DFT results

| formula | theory | remark | activation energy from the adsorbed reactant [eV] |
|---|---|---|---|
| the reaction cyclo[C(C(C)(CH))CCC(CH3)(O)CHCH]* → cyclo[C(C(C)2)CCC(CH3)(O)CHCH]* + H* on Ru(10-11) | optB88-vdW//rev-vdW-DF2 | the same calculation in rev-vdW-DF2 missed its lab check | 1.04 |